{"formula": "(111) fcc Ru surface", "case": "8.8 Å thick", "xc": "DFT (LDA)", "remark": "doubtful: it includes the strain energy of another functional's geometry", "E_surf [J m⁻²]": 2.99}
{"formula": "(11-20) ordered Cd0.5Hg0.5Te surface", "sg": "R3m, no. 160", "case": "7.1 Å thick", "xc": "DFT (PBE)", "E_surf [J m⁻²]": 0.18}